Calculated properties

1. a shorted capacitor of polar (Pca21) HfO2 (001) between C-ended TaC(111) electrodes, 8 cation planes thick, rock-salt TaC strained to fit the film, single domain, polarization counted from cubic fluorite: HSE06 band edges on the r2SCAN+rVV10 line-up (remark: this method missed its lab check; an electrode reconstructed; an interface reacted) hole Schottky barrier height with polarization pointing toward the interface 2.37 eV